Computed values

We ran GGA-PBEsol on the point defect V_Zr^{0} (site 2 of 4) in orthorhombic HfZr5N3 (space group Cmmm) (36-atom cell) and found that its DOS within ~0.4 eV of EF is 0.578 states/eV per atom.

We ran DFT-LDA on the point defect In_Si in cubic Sc3SiC (space group Pm-3m) (12.5% In) and found that its DOS within ~0.4 eV of EF is 0.380 states/eV per atom.

When the point defect C_N (site 3 of 8) in rhombohedral HfZr2Ti5N8 (space group R3m) (12.5% C) is calculated with HSE, the DOS within ~0.4 eV of EF is 0.288 states/eV per atom.

When the point defect V_Pt^{0} in tetragonal HfRhPtZn (space group I-4m2) (32-atom cell) is calculated with MS-B86bl, the DOS within ~0.4 eV of EF is 0.343 states/eV per atom.

We ran DFT-LDA on the point defect V_Ti^{0} (site 3 of 3) in hexagonal MgTi5 (space group P-6m2) (24-atom cell) and found that its DOS within ~0.4 eV of EF is 1.342 states/eV per atom.

When tetragonal W3Mo3Ni2 (space group P4mm) is calculated with DFT-LDA, the DOS within ~0.4 eV of EF is 0.863 states/eV per atom.

We ran HISS on the point defect Os_Ru in tetragonal SrRuGe3 (space group I4mm) (1 in 5) and found that its DOS within ~0.4 eV of EF is 0.431 states/eV per atom.

We ran r2SCAN+SOC on the point defect Ga_Sn in tetragonal La3Sn4Bi (space group I4/mcm) (1 in 16) and found that its DOS within ~0.4 eV of EF is 0.531 states/eV per atom.